1. SrAgAl5Ga (#99): HSE12s volume 20.5 Å^3/atom
2. Rh5Pt4 (#139): PET-OMat-S (machine-learned potential) volume 14.7 Å^3/atom
3. Pd10Au2In3Bi (#47): PET-OMAD-S (machine-learned potential) volume 16.2 Å^3/atom
4. TiNb5Ni9 (#8): PET-OMat-S (machine-learned potential) volume 13.6 Å^3/atom